Computed values

- gaseous Ni(OH)(hfac), name: (hexafluoroacetylacetonato)(hydroxo)nickel: ωB97X-D3(BJ) shortest Ni-O distance (center to ligand) 1.745 Å, longest Ni-O distance (center to ligand) 1.975 Å, smallest O-Ni-O angle 93 degrees, largest O-Ni-O angle 158 degrees